DFT results

r2SCAN on r2SCAN+rVV10 geometries run on chlorinated α-Al₂O₃(0001), with 5.1 terminal Cl and 5.1 bridging OH per nm², C atom (in C6H18N3Zr; bonded to 3 H and N; one of 6 alike) of the adsorbed product of the step O-H* + Zr(NMe2)4 → O-Zr(NMe2)3* + HNMe2, adsorbate coverage of 0.73 per nm² (remark: the product may have lower forms) finished: Bader charge of C (ground state) = 0.38 e, Bader charge of C (with the core hole, counting its charge) = -0.75 e, adsorbate's gain of Bader electrons with the core hole (which overstates the charge transfer) = 0.13, range of the initial-state C 1s shifts over the like atoms (highest less lowest) = 0.68 eV
r2SCAN on r2SCAN+rVV10 geometries run on bare β-Si3N4(10-10), C atom (in C5H7O2; bonded to O and 2 C; one of 2 alike) of reacted acetylacetone (enol) (split into C5H7O2 (on Si) and H (on N)), coverage 0.76 per nm² (remark: other products may be lower) finished: Bader charge of C (ground state) = 0.58 e